Calculated properties

HSE06-D3(BJ)//r2SCAN+rVV10 with a CCSD(T) cluster correction predicts that the etch step (*O)2SiF2 + HCl(g) + NH3(g) → (*O)SiClF2 + *OH + NH3(g) (HCl breaking the Si-O back bond, with NH3 as the proton's relay; once the site has reacted with 1 HF) on a-SiO2 surface with OH coverage of 4.1 nm⁻² (at the Si that starts bonded to F at 1.57, F at 1.58, O at 1.60 and O at 1.61 Å, whose 1.61 Å bond breaks, 1.45 nm² cell) (remark: r2SCAN+rVV10 missed its lab check on barriers; a higher saddle may lie on the way; one patch of a glass that a learned potential made; one site of one small amorphous model; the saddle covers only a later part of the step; the surface is metastable, as it has a lower form) has a transition-state energy relative to the separated reactants of -0.44 eV.

ωB97M-V//PBE0-D3(BJ) gives the gas-phase reaction CH2CCHCHCHCCH → CHCCHCCHCCH + H2 (remark: this method missed its lab check on main-group barriers) an enthalpy of activation at 298 K for a single step of 367.8 kJ/mol.

PBEsol on HSE06 geometries gives the Sc_{Zr}–Ga_{Zr} center in m-zirconium dioxide (charge -1, spin 1/2, about C1 symmetry, nucleus: O with 3 Zr at 2.05 to 2.20 Å, 2.73 Å from the atom with the most spin) (remark: this charge is never the stable one; the sign means little, as η is near 1) a ¹⁷O CQ of 1.09 MHz.

harmonic transition-state theory on rev-vdW-DF2 gives the reaction ZrI4* + SiCl3* → ZrI3* + SiCl3I* on Si-terminated ZrSi2(021) (axes c < a < b) (remark: this method missed its lab check on barriers; only an estimate, as no saddle converged) a log10 of the forward reaction rate per site in s⁻¹ at unit coverages and 200 °C of 3.0, a log10 of the forward reaction rate per site in s⁻¹ at unit coverages and 300 °C of 4.6, a log10 of the forward reaction rate per site in s⁻¹ at unit coverages and 400 °C of 5.7 and a log10 kb (s⁻¹ per site, unit coverages) at 300 °C of 12.0.

r2SCAN with half a core hole predicts that an O atom (of a hydroxyl; neighbours Zn at 2.06 Å (which has 4 O), In at 2.23 Å (6 O), In at 2.28 Å (5 O); H at 0.982 Å; 0.98 Å from the defect) at interstitial H (charge +1; as a hydroxyl; nearest metals In at 2.4 Å, Zn at 2.5 Å, In at 2.6 Å, Zn at 2.9 Å and In at 3.2 Å) in amorphous In-Zn oxide (In:Zn = 5:1) (1 eV broadening, energy scale calibrated to ZnO's measured peak) (remark: such values missed their lab check; a learned potential made the glass) has a leading-edge position of the O K-edge XAS at σ_abs = 0.25 Mb of 533.35 eV, a center of mass of the O K-edge XAS spectrum between 528 and 548 eV of 539.95 eV, an oxygen K-edge absorption peak energy (1st of 2 peaks) of 537.6 eV and an E_peak (O K-edge XAS, 2nd of 2 peaks) of 545.2 eV.

DD-PBE0 on HSE06 geometries gives the Ti_{Al}–Ge_{Al} center in aluminum nitride (charge +1, spin 1/2, about Cs symmetry, nucleus: Al with 4 N at 1.88 to 1.91 Å, 3.02 Å from the atom with the most spin) a ²⁷Al CQ of -2.23 MHz and a net spin within the atom's Voronoi cell of 0.005 electrons.

LDA predicts that HfO2 (polar orthorhombic Pca2₁) doped with La on 6.25% of the cation sublattice and charge-balanced by vacancies on 1.56% of O sites ((001) film at -2% biaxial strain, one quasi-random Hf30La2O63 cell, uniform polarization reversal with oxygen crossing the cation planes, through Pbcm) (remark: not checked against measurements) has an energy barrier for polarization reversal of 143.0 meV per formula unit, a total energy change on polarization reversal with the dopant configuration frozen of 4.5 meV per formula unit and a spontaneous polarization Ps (half the switched charge along c) of 66.2 μC/cm2.

RPBE predicts that interstitial F at the coincidence interface of Al3Sc(111) with Si-terminated 3C-SiC(111) (one solute atom per 1.16 nm², matched at 4:13 surface cells, rotated by 13.9°, SiC strained by 4.1% and 4.1%) (remark: the same calculation in r2SCAN missed its lab check; an idealized interface, with no sites tried inside the SiC; the conductor would break within itself first; includes a transfer of charge that parted faces wouldn't have) has a Rice-Wang change in cleavage work per impurity atom (negative when embrittling), impurity left on the SiC side of the cleaved interface of -2.69 eV.

r2SCAN predicts that a Ga atom (bonded to 4 O; 3.74 Å from the defect) at interstitial H (charge +1; as a hydroxyl; nearest metals Zn at 2.4 Å, Zn at 2.5 Å, Ga at 2.6 Å, Zn at 2.7 Å and Ga at 3.0 Å) in amorphous ternary oxide containing gallium and zinc in a mole ratio of 2 to 1 (remark: such values missed their lab check; a learned potential made the glass; includes a lasting rearrangement of the glass) has a nuclear quadrupole coupling constant C_Q of ⁷¹Ga of 15.5 MHz and an asymmetry ηQ of the quadrupole coupling tensor of 0.00.

LC-ωPBE-D3(BJ)/SMD//B3LYP-D4 gives the Ge(OH)F2-SiH3 + H2O2 reaction in water (Ge–Si bond oxidation, cluster model of SiGe) (3 further explicit waters, etchant at 1 mol/L, multistep oxidation) (remark: this method missed its lab check; the change with temperature is unreliable; ωB97M-V's barriers for Ge and SiGe are far above those from measured etch rates) a log10(k_Eyring/s⁻¹) per bond at 80 °C with 1 mol/L etchant of -2.9.

CCSD(T)//ωB97X-D3(BJ) predicts that the gas-phase oxidative addition of PH3 to PtCl2(CO) to form PtH(PH2)Cl2(CO) (remark: the same calculation in ωB97M-V missed its lab check on transition metals' reaction enthalpies; a species has a lower, rearranged form; the bond is only partly broken in the product) has a reaction enthalpy ΔHr (298 K) of -91.0 kJ/mol.

rev-vdW-DF2//r2SCAN+rVV10 predicts that the removal of one surface atom as CCl(g) on initially bare diamond(100), with symmetric dimers (2×1), after adsorbing 1.0 HCl per nm² (1.01 nm² cell) (remark: not checked against measurements; an upper bound; its electronic state is in doubt; r2SCAN+rVV10's magnetism here may be an artefact) has an energy cost of removal at the easiest site found, with any ligands abstracted from the surface of 8.79 eV.